RPBE on rescaled r²SCAN geometries predicts that one argon atom captured by a single vacancy in Mo in Im-3m, cubic (Ar adjacent to 14 Mo) (remark: not checked against measurements) has a binding energy of interstitial argon to the vacancy excluding ZPE (positive for attraction) of 7.23 eV and an Eb(Ar–vacancy) for interstitial Ar (positive = bound, incl. r²SCAN ZPE) of 7.27 eV.
LAK on r²SCAN geometries gives non-crystalline In–Ga–Zn oxide with [In]:[Ga]:[Zn] = 3:1:2 (non-defective) (remark: such values missed their lab check, which had only other elements; a learned potential made the glass) an ensemble average of the mean ¹¹⁵In C_Q magnitude over 7 quenched structures of 205 MHz, a smallest site-averaged ¹¹⁵In C_Q magnitude among 7 quenched models of 191 MHz, a highest per-sample mean magnitude of the ¹¹⁵In nuclear quadrupole coupling constant C_Q across 7 quenched samples of 218 MHz and a scatter (1σ) of the mean size of the quadrupole coupling C_Q of ¹¹⁵In (over 7 quenched samples) of 11 MHz.
r²SCAN predicts that Au in Fm-3m, cubic (tensile axis ∥ [100], all other σij = 0) has a minimum eigenvalue of the acoustic tensor at 5% tensile strain of 3.3 GPa and a minimum eigenvalue of the acoustic tensor at 7.5% tensile strain of -0.9 GPa.
DD-PBE0 + transition-state theory with r²SCAN prefactors gives molecular H₂ at an interstitial site in a-In-Zn-O (In:Zn atomic ratio 1:1) (averaged over sites bordering voids) (remark: a learned potential made the glass; not checked against measurements) a log10 k for the minimum-barrier hop of H₂ to a new site (k in s⁻¹), q = 0, at 100 °C of -2.8, a log10 k for the minimum-barrier hop of H₂ to a new site (k in s⁻¹), q = 0, at 250 °C of 1.5 and a log10 k for the minimum-barrier hop of H₂ to a new site (k in s⁻¹), q = 0, at 400 °C of 3.9.
PBE0-D3(BJ)//ωB97X-D3(BJ) gives the gas-phase ion-pair formation e⁻ + Si(OH)(OtBu) → Si(OH)⁺ + OtBu⁻ + e⁻ (remark: not checked against measurements) a thermodynamic energy threshold E_thr at 0 K of 9.74 eV.
r²SCAN gives an O atom (bonded to 2 Ga and 1 Zn at 1.83 to 2.07 Å) in amorphous InGaZnO₄ with a low mass density of 4.75 g cm⁻³ (defect-free quenched configuration #6) (remark: such values missed their lab check; a learned potential made the glass) a ¹⁷O quadrupole coupling constant (C_Q) of -4.98 MHz and a quadrupolar asymmetry parameter ηQ of 0.86.
r²SCAN+rVV10 on rev-vdW-DF2 geometries gives an ordered monolayer of the thiol C6H6S (R-SH → RS* + H*, R = phenyl, H* on a surface anion) on adsorbate-free monoclinic WO₃(001) surface (packing density 1.84 molecules/nm², 1 per supercell) (remark: this kind of calculation missed its lab check; such changes were mostly too negative; protons moved, so the layer isn't quite the equation's product) a WF shift vs. uncoated substrate (flat-band vacuum-level step) of -1.20 eV.
PBE0-D3(BJ)//ωB97X-D3(BJ) gives the gas-phase electron-impact dissociative ionization ScCl₂(SH) + e⁻ → SH⁺ + ScCl₂ + 2e⁻ (remark: not checked against measurements) a thermodynamic energy threshold E_thr at 0 K of 14.35 eV.
r²SCAN predicts that Si_Ti in anatase (TiO₂) has a N_unpaired (q = +3) of 1, a N_unpaired (q = +2) of 0.0 and a N_unpaired (q = 0) of 0.0.
DLPNO-CCSD(T)/CBS//B3LYP-D4 plus ωB97M-V/SMD solvation gives Si–C bond cleavage by aqueous F⁻ in the low-k organosilicate cluster model Si(CH₃)₃-CH₃ (3 extra explicit H2O, [etchant] = 1 M, direct route, no adduct) (remark: this method missed its lab check; the change with temperature is unreliable; B3LYP-D4 and ωB97M-V disagree, so the saddle may be misplaced) a log₁₀(k_TST/s⁻¹) per bond (80 °C, [etchant] = 1 M) of -18.6.
DLPNO-CCSD(T)/CBS//B3LYP-D4 plus ωB97M-V/SMD solvation predicts that Si-Si bond breaking by H2O with the aid of F⁻(aq) for silicon modeled as a Si(OH)₃-SiH₃ cluster (with 3 extra explicit water molecules and 1 M etchant, via an associative route) (remark: this method missed its lab check) has a Gibbs free energy of association of the separated reactants into the reactant complex at 25 °C of 12.3 kJ mol⁻¹, a Gibbs free energy change at 25 °C from the separated reactants to transition state 1 (Si-O bond-forming step) of 64.7 kJ mol⁻¹, a G(first intermediate, adduct) − G(separated reactants) at 25 °C of 62.8 kJ mol⁻¹, a ΔG(separated reactants → TS2) at 25 °C (H transfer with Si–Si bond breaking) of 82.0 kJ mol⁻¹, a Gibbs free energy change at 25 °C from the separated reactants to the second intermediate, with the bond broken and a new group bonded to the central atom of 50.4 kJ mol⁻¹ and a relative free energy of TS3 (3 H transfers, 25 °C, isolated reactants = 0) of 53.9 kJ mol⁻¹.
a collision-limit estimate on PBE0-D3(BJ) predicts that the gas-phase reaction Hf(vinyl)(OMe)3 → Hf(OMe)3 + vinyl (remark: not checked against measurements) has a log10 of an upper bound on the high-pressure rate constant in s⁻¹ at 200 °C of -17.3, a log10 of an upper bound on the high-pressure rate constant in s⁻¹ at 300 °C of -10.7 and a log10 of an upper bound on the high-pressure rate constant in s⁻¹ at 400 °C of -6.0.
ωB97X-D3(BJ) gives the product complex of the gas-phase ligand exchange SiBr4 + Al(CH3)3 → SiBr3CH3 + Al(CH3)2Br (singlet) an entropy difference ΔS vs. free reactants (298 K, 1 bar) of -155.2 J/(mol K), a r_Br–Al (extra reactant–reactant bond) of 2.71 Å, a MBO(Br–Al) for the additional bond between reactants 1 and 2 of 0.32 and a net Hirshfeld charge on the first reactant moiety of -0.01 e.
ωB97X-D3(BJ) predicts that gaseous InCl2(AsH3)⁺ (singlet, cation of: (arsine)dichloroindium) has a q_Hirshfeld(In) of 0.72 e, a Hirshfeld atomic charge of each Cl of -0.13 e and a Hirshfeld charge on the arsine ligand of 0.54 e.
RPBE on rescaled r²SCAN geometries predicts that a free-standing wire, 0.49 nm across and running along [110], of TiN in Fm-3m, cubic (6 atoms per unit cell, composition Ti₃N₃) has an electronic density of states at the Fermi energy, N(EF) of 0.481 states/(eV atom).
r²SCAN+rVV10//rev-vdW-DF2 predicts that the elementary step CNC(CH₃)(O)NC* + * → CNC(CH₃)NC* + O* on Ni(111) (remark: the same calculation in rev-vdW-DF2 missed its lab check) has an activation energy from the adsorbed reactant of 0.14 eV.